Computed values

At the EAM (force field) level, Mo3Ni2 [C2/m, #12] shows a lowest q = 0 optical phonon frequency ν_opt (minus sign if imaginary) of 94.22 cm⁻¹.
According to GGA-PBEsol, RhPt2Al4 [R-3m, #166] has a lowest q = 0 optical phonon frequency ν_opt (minus sign if imaginary) of 88.96 cm⁻¹, a phonon contribution to the basal-plane electrical resistivity at 300 K of 3.858 μΩ cm, a c-axis resistivity due to electron-phonon scattering at 300 K of 8.357 μΩ cm, a λ of 0.102 and an electron mean free path at 300 K of 49.41 nm.
At the HSE06 level, Ti4InSiN2 [P-6m2, #187] shows a lowest q = 0 optical phonon frequency ν_opt (minus sign if imaginary) of 82.81 cm⁻¹.
At the r²SCAN level, Cu2ZnGeSe2Te2 [Fmm2, #42] shows a lowest q = 0 optical phonon frequency ν_opt (minus sign if imaginary) of 55.99 cm⁻¹, an average lattice thermal conductivity at 300 K of 6.399 W m⁻¹ K⁻¹ and an isotopically pure lattice thermal conductivity κ_pure at 300 K, averaged over x, y and z of 6.502 W m⁻¹ K⁻¹.